At the GGA-PBEsol level, CdZn2S3 in I-4m2, No. 119 shows an E_f of -0.74 eV/atom.

According to r2SCAN meta-GGA, Nb3W3Al2 in R32, No. 155 has an E_f of -0.14 eV/atom.

At the PET-OMAD-S (machine-learned potential) level, CaAl2Ga2 in P-3m1, No. 164 shows an E_f of -0.18 eV/atom.

At the GGA-PBEsol level, Ag2CuTi in P3m1, No. 156 shows an E_f of 0.08 eV/atom.

At the DFT-LDA level, MgZn2S3 in P3m1, No. 156 shows an E_f of -1.09 eV/atom.

At the r2SCAN meta-GGA level, TaN in P63/mmc, No. 194 shows an E_f of -1.06 eV/atom. In the lab, TaN (phase not stated) shows a formation enthalpy of -58.2 kcal/mol, or -1.26 eV/atom (298 K).

At the GGA-PBEsol level, InGaNAs in R3m, No. 160 shows an E_f of 0.18 eV/atom.

According to GGA-PBEsol, TiNbCN in R3m has an E_f of -1.21 eV/atom.

According to LAK, AlWCAs in P3m1, No. 156 has an E_f of 0.34 eV/atom.

At the r2SCAN meta-GGA level, WCu2Pt in P4/mmm, No. 123 shows an E_f of 0.33 eV/atom.

At the DFT-LDA level, Al3PAs2 in I-4m2, No. 119 shows an E_f of -0.51 eV/atom.

According to GGA-PBE, Ta2Si in I4/mcm, No. 140 (remark: doubtful: it includes the strain energy of another functional's geometry) has an E_f of -0.55 eV/atom. In the lab, it shows a formation enthalpy of -127 kJ/mol, or -0.438 eV/atom (298 K).